{"compound": "trigonal HfTi2C3", "space_group": "P3m1, trigonal", "method": "GGA-PBEsol", "remark": "doubtful: the gap is so narrow that the bands may be inverted", "conduction-band effective mass [m0]": 0.52}
{"compound": "Ca3Zn5O8", "space_group": "P3m1", "method": "r²SCAN", "conduction-band effective mass [m0]": 0.31}
{"compound": "monoclinic ZnC2N2S2", "space_group": "C2/m, monoclinic", "method": "BEEF-vdW", "conduction-band effective mass [m0]": 1.42}
{"compound": "triclinic Na2YLiI5Br", "space_group": "P1, triclinic", "method": "r2SCAN+D3(BJ)-ATM", "conduction-band effective mass [m0]": 1.84}
{"compound": "WSnS4", "space_group": "P-6m2", "method": "HSE06+D3(BJ)", "conduction-band effective mass [m0]": 0.55}
{"compound": "BiTeF", "space_group": "P63mc", "method": "r2SCAN+D3(BJ)-ATM", "conduction-band effective mass [m0]": 0.29}
{"compound": "monoclinic SnGe3S3Te", "space_group": "Pm, monoclinic", "method": "r2SCAN+rVV10", "conduction-band effective mass [m0]": 0.92}
{"compound": "rhombohedral LiLuSi2O6", "space_group": "R-3, rhombohedral", "method": "GGA-PBEsol", "conduction-band effective mass [m0]": 0.58}